Calculated properties

According to r2SCAN+rVV10, the reaction Ru(EtCp)2 → C14H17Ru* + H* (by C-H scission; Ru(EtCp)2 = bis(ethylcyclopentadienyl)ruthenium) at a full inhibitor layer of C6H6 (bound by C6H6 → C6H6*; 2.5 per nm²) on bare Ru(0001) (1.57 nm² cell) (remark: not checked against measurements; includes a rearrangement of the surface; the inhibitors move aside, over an unknown barrier) has a TS energy relative to separated reactants of 0.97 eV, an Ea from the adsorbed state of 1.78 eV, an inhibitor-induced shift in transition-state energy (inhibited minus uninhibited surface, each at its best site) of 3.26 eV and a ΔE_rxn (separated reactants → adsorbed products) of 0.22 eV.
According to rev-vdW-DF2//r2SCAN+rVV10, the reaction [C4H10N]* + Hf(NMe2)4 → NMe2* + [C4H10N]Hf(NMe2)3 (Hf(NMe2)4 = tetrakis(dimethylamido)hafnium) at a full inhibitor layer of butylamine (bound by BuNH2 → C4H10N* + ½ H2; 6.1 per nm²) on bare W(110) (1.48 nm² cell) (remark: not checked against measurements; an inhibitor lifts off the surface, over an unknown barrier; from a constrained structure, not a true saddle) has a TS energy relative to separated reactants of 7.59 eV and an Ea from the adsorbed state of 8.10 eV.
According to r2SCAN+rVV10, the reaction O-H* + HfCp(OMe)3 → O-Hf(C5H5)(OMe)2* + MeOH (HfCp(OMe)3 = (cyclopentadienyl)trimethoxohafnium) at a full inhibitor layer of acetic acid (bound by AcOH + OH* → C2H3O2* + H2O; 3.4 per nm²), less one molecule per cell, on a-SiO₂ (4.1 OH/nm²) (1.45 nm² supercell) (remark: not checked against measurements; one patch of a glass that a learned potential made; the slab has a lower form) has a TS energy relative to separated reactants of -0.62 eV, an Ea from the adsorbed state of 0.54 eV, an inhibitor-induced shift in transition-state energy (inhibited minus uninhibited surface, each at its best site) of 0.52 eV, a ΔE_rxn (separated reactants → adsorbed products) of -1.26 eV and a net reaction energy with reactants and products at infinite separation of -0.68 eV.
At the rev-vdW-DF2 on r2SCAN+rVV10 geometries level, the reaction B-O + HF → B-F + H-O of one molecule with one B-O bond in borosilicate glass with four B to 15 Si (modelled as Si30B8O72) (at one 1.38 Å bond picked for a low product, with the attacked B bonded to 3 O, and the leaving O to 2 B at an angle of 130° to the bond) (remark: barely checked against measurements; the glass is a bond-switching model; probably about 0.2 eV too low, to judge by coupled cluster on molecules) shows an energy of the activated complex relative to the free gas and the bare glass of 0.40 eV and a ΔE‡ relative to the molecule's lowest minimum beside the bond of 0.74 eV.
According to HSE06-D3(BJ)//r2SCAN+rVV10, the reaction [C4H7O2]* + MoO2Cl2 → Cl* + [C4H7O2]MoO2Cl at a full inhibitor layer of butanoic acid (bound by nPrCOOH + NH2* → C4H7O2* + NH3; 4.3 per nm²), less one molecule per cell, on amorphous Si3N4 with 4.3 NH2 and 4.3 NH per nm² (1.16 nm² cell) (remark: not checked against measurements; an unconfirmed saddle; its edge-sharing tetrahedra may be unusually reactive; one patch of a glass that a learned potential made; the slab has a lower form) has a TS energy relative to separated reactants of 0.74 eV and an Ea from the adsorbed state of 1.62 eV.
According to HSE06-D3(BJ)//r2SCAN+rVV10, the reaction O-H* + MoCl5 → O-MoCl4* + HCl at a full inhibitor layer of (dimethylamino)dimethyl(octyl)silane (bound by SiMe2(nOct)(NMe2) + H* → SiC10H23* + C2H7N; 2.7 per nm²), less one molecule per cell, on a-Al₂O₃ (7.2 OH/nm²) (1.11 nm² supercell) (remark: not checked against measurements; energies may be too low, as the slab itself rearranged; one patch of a glass that a learned potential made; the slab has a lower form) has a TS energy relative to separated reactants of -0.17 eV, an Ea from the adsorbed state of 0.83 eV, an inhibitor-induced shift in transition-state energy (inhibited minus uninhibited surface, each at its best site) of 1.27 eV, a ΔE_rxn (separated reactants → adsorbed products) of -0.95 eV and a net reaction energy with reactants and products at infinite separation of -1.17 eV.
At the optB88-vdW//r2SCAN+rVV10 level, the reaction HfCl4 → HfCl3* + Cl* at a full inhibitor layer of butanethiol (bound by BuSH → C4H9S* + H*; 2.5 per nm²), less one molecule per cell, on clean TiC (100) facet (1.21 nm² supercell) (remark: not checked against measurements) shows a TS energy relative to separated reactants of -1.73 eV, an Ea from the adsorbed state of 1.13 eV, an inhibitor-induced shift in transition-state energy (inhibited minus uninhibited surface, each at its best site) of -0.64 eV and a ΔE_rxn (separated reactants → adsorbed products) of -1.79 eV.
At the ωB97M-V//r2SCAN+rVV10 level, the reaction O-H* + HfCp2Cl2 → O-Hf(C5H5)Cl2* + CpH (HfCp2Cl2 = dichlorobis(cyclopentadienyl)hafnium) at a full inhibitor layer of (dimethylamino)trimethylsilane (bound by SiMe3(NMe2) + H* → SiC3H9* + C2H7N; 2.5 per nm²), less one molecule per cell, on a-HfO₂ (6.7 OH/nm²) (1.19 nm² supercell) (remark: not checked against measurements; from a constrained structure, not a true saddle; one patch of a glass that a learned potential made) shows a TS energy relative to separated reactants of 1.24 eV, an Ea from the adsorbed state of 2.48 eV and an inhibitor-induced shift in transition-state energy (inhibited minus uninhibited surface, each at its best site) of 1.90 eV.